Calculated properties

Crystal & Space group & Case & Method & Remark & VBM depth below vacuum [eV] \\
\hline
rhombohedral Cd₂Zn₃S₃Se₂ & R3m & (11-20) face, t_film = 8.0 Å & DFT (PBEsol) & - & 5.87 \\
monoclinic indium fluoride (In₂F₃) & C2/m & (0 1 0) face, t_film = 6.5 Å & hybrid DFT (HSE06) & - & 5.52 \\
monoclinic hafnium zirconium tin sulfide (Hf₂ZrSnS₈) & Pm & 2D sheet, 1L & r²SCAN+rVV10 & - & 6.84 \\
CsPbTlBr6 & P312 & (11-20) surface, 3.8 Å film & hybrid DFT (HSE06) & - & 7.09 \\
orthorhombic cadmium zinc telluride (CdZn₂Te₃) & Imm2 & (0 1 0) face, t_film = 13.2 Å & vdW-DF2 & - & 5.46 \\
rhombohedral cesium indium bromide (CsInBr₃) & R-3 & (10-10) face, t_film = 4.7 Å & hybrid DFT (HSE06) & - & 5.77 \\
MgAs2 & - & (001) film, about 8 Å thick, with P for the outermost As & DFT (LDA) & - & 4.74 \\
V₃PO₇ & - & thin film exposing the (11-20) face, with a thickness of about 8 Å, orientation given in the ordered crystal's own axes & DFT (r2SCAN) & - & 4.42 \\
LaPtI & - & Te substituting for I in a sheet, 1 in 8 & MGGAC & doubtful & 4.94 \\
rhombohedral CuGeAsSe & R3m & (11-20) face, t_film = 7.9 Å & BEEF-vdW & - & 5.22 \\
Ga₂SeS & - & 2D sheet & PBEsol+D3 & - & 5.92 \\
orthorhombic SrHN & Pnma & (0 1 0) face, t_film = 7.8 Å & DFT (r2SCAN) & - & 3.12 \\
cubic Ra₂PbTeO₆ & Fm-3m & (1 1 0) face, t_film = 9.2 Å & r²SCAN+rVV10 & - & 4.92 \\
cubic strontium calcium silicide (SrCaSi) & F-43m & (1 1 0) face, t_film = 10.4 Å & vdW-DF-C09 & - & 2.37 \\
triclinic ScSeS & P-1 & (1 1 0) face, t_film = 11.5 Å & DFT (LDA) & - & 5.90 \\
tetragonal tantalum ruthenium oxide (TaRuO₄) & I4₁md & (1 1 0) face, t_film = 9.6 Å & r²SCAN+rVV10 & - & 6.34 \\